* LaMgNi2Zn2 [P-3m1, no. 164]: r2SCAN CIE 1976 lightness 83, CIELAB a* 1, CIELAB b* 7, chroma in the CIE L*a*b* colour space 7
* TiNi10B3 [Fm-3m, no. 225]: r2SCAN CIE 1976 lightness 81, CIELAB a* 3, CIELAB b* 5, chroma in the CIE L*a*b* colour space 6
* Ba2NiTaO6 [Fm-3m]: r²SCAN+U CIE 1976 lightness 26, CIELAB a* -7, CIELAB b* -15, chroma in the CIE L*a*b* colour space 17
* BaSrSn3 [Cmcm, no. 63]: r2SCAN CIE 1976 lightness 70, CIELAB a* 4, CIELAB b* -6, chroma in the CIE L*a*b* colour space 7
* Heusler CuAuZn2: r2SCAN CIE 1976 lightness 85, CIELAB a* 23, CIELAB b* 17, chroma in the CIE L*a*b* colour space 29
* AgZn2Al [R-3m, no. 166]: r2SCAN CIE 1976 lightness 93, CIELAB a* -1, CIELAB b* 1, chroma in the CIE L*a*b* colour space 1
* NaTiSe2 [R-3m]: r2SCAN CIE 1976 lightness 58, CIELAB a* -2, CIELAB b* -3, chroma in the CIE L*a*b* colour space 4
* CaPtBi [P6_3mc, no. 186]: r2SCAN CIE 1976 lightness 68, CIELAB a* 0.00, CIELAB b* -8, chroma in the CIE L*a*b* colour space 8